- TiVO4 [P21/c], +0.5% biaxial strain in the (001) plane: MACE-MPA-0 (machine-learned potential) mean atomic volume 11 Å3/atom
- CaCO3 [Ama2]: MACE-MPA-0 (machine-learned potential) E_form -2.4 eV atom⁻¹; vs measured: CaCO3 (R-3c): formation enthalpy = -2.501 eV/atom (298 K, from sum of reaction enthalpies)
- A15 Ta3Si: DFT (PBE) cell parameter a 5.126 Å, theoretical density 14.08 g/cm³, mean NN distance 2.639 Å, shortest Ta–neighbor distance in the first coordination shell 2.563 Å, longest center-to-vertex distance in the Ta coordination polyhedron 3.139 Å; vs measured: Ta3Si (PTi3 type, P42/n): density = 14.11 g/cm³
- La7Co3 [P63mc]: DFT (PBE) density of electronic states g(E) within roughly 0.4 eV on either side of the Fermi level 1.148 states/eV per atom
- Al3Ga5Se6S2 [P3m1]: HSE06@PBE computed lowest direct bandgap 1.816 eV
- GdPtBi [F-43m]: CHGNet 0.3.0 (machine-learned potential) mean atomic volume 26 Å3/atom
- SnWO5 [Pm]: RPBE (remark: doubtful) mh* (harmonic average over directions) 2.165 m_0
- Tl2CuSr2O6 [Cmce]: MACE-MPA-0 (machine-learned potential) mean atomic volume 15 Å3/atom